{"compound": "intermetallic RhSn2", "space_group": "#225", "system": "antimony at the tin position (SbSn), 1 out of 16", "method": "r2SCAN", "lattice parameter along the a axis [Å]": 6.349, "average distance from the impurity site to the 4 nearest atoms [Å]": 2.734, "ΔV_atom/V_atom [%]": 0.147}
{"compound": "Hf2VPt", "space_group": "P4/mmm", "method": "r2SCAN", "lattice parameter along the a axis [Å]": 3.286, "lattice parameter c [Å]": 6.520, "calculated density [g/cm^3]": 14.22, "nearest-neighbor distance averaged over all atoms [Å]": 2.830, "shortest interatomic distance [Å]": 2.821}
{"compound": "V4MoPt5", "space_group": "P4/mmm", "method": "r2SCAN", "lattice parameter along the a axis [Å]": 2.688, "lattice parameter c [Å]": 19.69}
{"compound": "TaNbRu6", "space_group": "I4/mmm", "system": "Pb substituting for Ta, 1 in 4", "method": "r2SCAN", "lattice parameter along the a axis [Å]": 5.497, "lattice parameter c [Å]": 15.53, "average distance from the impurity site to the 12 nearest atoms [Å]": 2.799, "ΔV_atom/V_atom [%]": 1.031}
{"compound": "TaNbSi3C5", "space_group": "#156", "system": "tungsten at the tantalum position (WTa), 1 out of 4", "method": "r2SCAN", "lattice parameter along the a axis [Å]": 3.174, "lattice parameter c [Å]": 13.60, "average distance from the impurity site to the 4 nearest atoms [Å]": 2.012, "ΔV_atom/V_atom [%]": -0.521}
{"compound": "HfPdCuIn", "space_group": "F-43m", "method": "r2SCAN", "lattice parameter along the a axis [Å]": 6.457}
{"compound": "intermetallic Ba2RhNi", "space_group": "#160", "method": "r2SCAN", "lattice parameter along the a axis [Å]": 4.289, "lattice parameter c [Å]": 25.67}
{"compound": "A15 Nb3Ge", "space_group": "Pm-3n", "system": "V substituting for Ge, 1 in 8", "method": "r2SCAN", "lattice parameter along the a axis [Å]": 5.146, "average distance from the impurity site to the 12 nearest atoms [Å]": 2.870, "ΔV_atom/V_atom [%]": -0.055}